Simulation summary

formula; space group; system; functional; remark; result
Pb2HgSTeSe; Cm; -; DFT (r2SCAN); -; hole mass (harmonic mean over directions) 0.367 m_e
ilmenite-type MgGeO3; R-3; -1.5% uniaxial strain along [1-100], other dimensions held; hybrid DFT (HSE06); doubtful; hole mass (harmonic mean over directions) 1.435 m_e
CsTaCl6; R-3; -; DFT-PBEsol; -; hole mass (harmonic mean over directions) 2.171 m_e
C12H6N2O2S2; P2_1/c; P = 4 GPa; TASK; doubtful; hole mass (harmonic mean over directions) 3.000 m_e
SnSi2O6; C222; -; rev-vdW-DF2; doubtful; hole mass (harmonic mean over directions) 1.956 m_e
BaP2O4H4; Ccce; +1% strain along [001], no Poisson relaxation; r2SCAN+D4; -; hole mass (harmonic mean over directions) 1.530 m_e
C6H4N2O4; P2_1/c; -; SCAN+rVV10; doubtful; hole mass (harmonic mean over directions) 4.716 m_e
Ag2HgSiSTe3; Cm; -; mBJ; doubtful; hole mass (harmonic mean over directions) 0.332 m_e
AgZnGaS3; Cm; -; DFT (r2SCAN); doubtful; hole mass (harmonic mean over directions) 1.135 m_e
ZnWO4; I4_1/a; -; DFT (r2SCAN); -; hole mass (harmonic mean over directions) 2.831 m_e
AuAlSiSe4; I-4; -; DFT (r2SCAN); -; "hole mass (harmonic mean over directions) 0.996 m_e; shear modulus (Hill average) 22.32 GPa; Young's modulus (Hill average) 57.08 GPa; elastic constant C11 61.89 GPa; elastic constant C12 28.97 GPa"
BaLaAlO4; I4mm; -; MS-PBEl; doubtful; hole mass (harmonic mean over directions) 1.264 m_e
Cs2SiS3; C2/m; +3% strain along [100], no Poisson relaxation; EV93; doubtful; hole mass (harmonic mean over directions) 3.045 m_e
Mg2BeCd3Se6; P3m1; -; TASK; -; hole mass (harmonic mean over directions) 0.515 m_e
LiYO2; P4/nmm; -; MGGAC; doubtful; hole mass (harmonic mean over directions) 1.869 m_e
In4GaYN6; P3; -; DFT (r2SCAN); -; hole mass (harmonic mean over directions) 1.357 m_e
Ag3Zn2F7; I4/mmm; P = 4 GPa; optB88-vdW; -; hole mass (harmonic mean over directions) 4.325 m_e
C7H5NO5; P-1; (001) plane strained biaxially by +1.5%; rVV10; -; "hole mass (harmonic mean over directions) 4.829 m_e; energy relative to the unstrained cell 0.388 meV/atom; mean in-plane stress, positive in tension 0.416 GPa"
Y2S3; Fddd; +2% (001) biaxial strain, out-of-plane dimension fixed; DFT-PBEsol; -; "hole mass (harmonic mean over directions) 0.567 m_e; energy relative to the unstrained cell 6.502 meV/atom; mean in-plane stress, positive in tension 2.232 GPa"
Hg2CrAl3O8; R-3m; -; DFT (r2SCAN); doubtful; hole mass (harmonic mean over directions) 3.242 m_e
CClN; Pmmn; at 4.5 GPa; rVV10; doubtful; hole mass (harmonic mean over directions) 1.791 m_e
C24H20ClNO2S2; P-1; -; mTASK; doubtful; hole mass (harmonic mean over directions) 7.748 m_e
Na2AgTlF6; R3; -; hybrid DFT (HSE06); doubtful; hole mass (harmonic mean over directions) 5.420 m_e
C5H3BrN2Te2; P1; P = 4 GPa; r2SCAN+D3(BJ); -; hole mass (harmonic mean over directions) 0.406 m_e